| crystal | space group | system | theory | result |
|---|---|---|---|---|
| Ta2Nb2Ru | No. 139 | hafnium on the tantalum site, 1 in 10 | r2SCAN+SOC | density of states within about 0.4 eV of the Fermi level 0.642 states/eV per atom |
| Ru2NiAg | Cmmm | - | r2SCAN+SOC | density of states within about 0.4 eV of the Fermi level 1.346 states/eV per atom |
| La4FeCo3Sn4N4 | No. 121 | - | SOGGA | density of states within about 0.4 eV of the Fermi level 0.669 states/eV per atom; spin polarisation near the Fermi level -32.13 %; largest spin moment on one atom 2.240 μB |
| Hf4C3O | Cmmm | B substituting for C (site 1 of 2), 1 in 12 | DFT (PBEsol) | density of states within about 0.4 eV of the Fermi level 0.229 states/eV per atom |